| Formula | Space group | System | Method | Remark | Vacuum work function [eV] |
|---|---|---|---|---|---|
| hexagonal Nb₃Se₄ | P6₃/m | (0001) facet, 8.6 Å film | MS0 | - | 4.27 |
| tetragonal U₂N₂Te | I4/mmm | (101) facet, 7.3 Å film | DFT (PBEsol) | - | 2.25 |
| rhombohedral CoPt₂Cu | R3̄m | (101̄0) facet, 7.8 Å film | DFT (r2SCAN) | - | 5.05 |
| tetragonal CaY₄Rh₅ | P4/mmm | (101) facet, 10.0 Å film | DFT (r2SCAN) | - | 3.20 |
| monoclinic ordered Hf₀.₅Ti₀.₅S₀.₅Se₁.₅ | Pm | freestanding sheet, 1 layer | DFT-LDA | - | 5.64 |
| AuAl | P63/mcm | (0001) surface, 9.5 Å film | vdW-DF2 | - | 4.86 |
| HfZrSn | P-62m | (10-10) surface, 20.0 Å film | DFT (PBEsol) | - | 3.92 |
| hexagonal Y₃MnAl₃Si₂ | P6̄2m | (101̄0) facet, 5.9 Å film | PBEsol+SOC | not the ground state | 3.30 |
| VGeSb | - | (100) film, about 7 Å thick (on the ordered crystal's own axes) | hybrid DFT (HSE06) | - | 4.20 |
| hexagonal Sc₄GaGeC₂ | P6̄m2 | (112̄0) facet, 8.2 Å film | DFT (PBEsol) | - | 2.95 |
| ordered PtS₁.₅Se₀.₅ | - | point defect Sb_S (site 3 of 3) in a sheet, 1 in 18 | DFT (PBEsol) | doubtful | 5.91 |
| tetragonal Hf₄IrAs | P4/mcc | (101) facet, 6.3 Å film | DFT (PBEsol) | doubtful: the differences between the cells may be largely numerical noise or rounding | 3.84 |